Computed values

a shorted capacitor of polar (Pca21) Hf0.5Zr0.5O2 (111) between N-ended MoN(0001) electrodes (6 cation planes thick, ordered alloy, NiAs-type MoN strained to fit the film, abrupt single-domain model, polarization counted from cubic fluorite, at the interface that the polarization points away from) was studied in r²SCAN+rVV10 (remark: not checked against measurements; the electrode is strained by up to 5.4%; an electrode reconstructed), where its areal density of Hf(film)–N(electrode) contacts equals 2.2 per nm², its shortest Hf(film)–N(electrode) distance equals 2.46 Å, its mean interfacial bond length between film Hf and electrode N equals 2.46 Å, its areal density of Hf(film)–Mo(electrode) contacts equals 2.2 per nm², its shortest Hf(film)–Mo(electrode) distance equals 3.62 Å and its mean interfacial bond length between film Hf and electrode Mo equals 3.62 Å.